DFT results

r2SCAN meta-GGA gives tetragonal B2 Ce2 Pt1 Rh5 (I4/mmm) (remark: doubtful: it includes the strain energy of another functional's geometry) an enthalpy of mixing ΔH_mix from the Pm3̄m end members CeRh₃B and CePt₃B of -4.431 meV/atom.